Simulation summary

crystal	space group	functional	result
intermetallic HfPt2Au	No. 123	r²SCAN	interband imaginary permittivity ε″ at 0.5 eV 2.9; interband imaginary permittivity ε″ at 0.75 eV 6.4; interband imaginary permittivity ε″ at 1 eV 7.9; interband imaginary permittivity ε″ at 1.25 eV 12; interband imaginary permittivity ε″ at 1.5 eV 12; interband imaginary permittivity ε″ at 2 eV 21
DyAl3	P63/mmc	r²SCAN	interband imaginary permittivity ε″ at 0.5 eV 50; interband imaginary permittivity ε″ at 0.75 eV 45; interband imaginary permittivity ε″ at 1 eV 41; interband imaginary permittivity ε″ at 1.25 eV 35; interband imaginary permittivity ε″ at 1.5 eV 31; interband imaginary permittivity ε″ at 2 eV 30
Y3ThP4	Cmmm	r²SCAN	interband imaginary permittivity ε″ at 3 eV 9.5; interband imaginary permittivity ε″ at 5 eV 9.2
MgCuAuGa	F-43m	r²SCAN	interband imaginary permittivity ε″ at 3 eV 11; interband imaginary permittivity ε″ at 5 eV 4.3
intermetallic Co3Ni	No. 65	r²SCAN	interband imaginary permittivity ε″ at 0.5 eV 71; interband imaginary permittivity ε″ at 0.75 eV 46; interband imaginary permittivity ε″ at 1 eV 33; interband imaginary permittivity ε″ at 1.25 eV 27; interband imaginary permittivity ε″ at 1.5 eV 21; interband imaginary permittivity ε″ at 2 eV 18
NiPS	P213	r²SCAN	interband imaginary permittivity ε″ at 3 eV 19; interband imaginary permittivity ε″ at 5 eV 5.5
intermetallic Nb2VIr9	No. 123	r²SCAN	interband imaginary permittivity ε″ at 3 eV 36; interband imaginary permittivity ε″ at 5 eV 12
Y2MgCo	P4/mmm	r²SCAN	interband imaginary permittivity ε″ at 3 eV 9.8; interband imaginary permittivity ε″ at 5 eV 6.8
intermetallic Y3Pt2Sn3	No. 189	r²SCAN	interband imaginary permittivity ε″ at 0.5 eV 54; interband imaginary permittivity ε″ at 0.75 eV 76; interband imaginary permittivity ε″ at 1 eV 42; interband imaginary permittivity ε″ at 1.25 eV 21; interband imaginary permittivity ε″ at 1.5 eV 21; interband imaginary permittivity ε″ at 2 eV 17
AuO6SbTe	No. 163	r²SCAN	interband imaginary permittivity ε″ at 3 eV 0.59; interband imaginary permittivity ε″ at 5 eV 1.4
1T-titanium diselenide	No. 164	r2SCAN+rVV10	interband imaginary permittivity ε″ at 3 eV 6.7; interband imaginary permittivity ε″ at 5 eV 7.8
intermetallic La4Rh3	No. 220	r²SCAN	interband imaginary permittivity ε″ at 3 eV 17; interband imaginary permittivity ε″ at 5 eV 7.5
intermetallic Ti2TaAg	No. 123	r²SCAN	interband imaginary permittivity ε″ at 3 eV 11; interband imaginary permittivity ε″ at 5 eV 9.7
ytterbium dihydride	No. 194	r²SCAN	interband imaginary permittivity ε″ at 0.5 eV 6.1; interband imaginary permittivity ε″ at 0.75 eV 7.6; interband imaginary permittivity ε″ at 1 eV 13; interband imaginary permittivity ε″ at 1.25 eV 11; interband imaginary permittivity ε″ at 1.5 eV 8.3; interband imaginary permittivity ε″ at 2 eV 9.4
ordered Mg0.125Zn0.875	No. 225	r²SCAN	interband imaginary permittivity ε″ at 0.5 eV 196; interband imaginary permittivity ε″ at 0.75 eV 89; interband imaginary permittivity ε″ at 1 eV 36; interband imaginary permittivity ε″ at 1.25 eV 20; interband imaginary permittivity ε″ at 1.5 eV 12; interband imaginary permittivity ε″ at 2 eV 7.4
intermetallic Sr2Zn2Al	No. 71	r²SCAN	interband imaginary permittivity ε″ at 3 eV 6.5; interband imaginary permittivity ε″ at 5 eV 4.1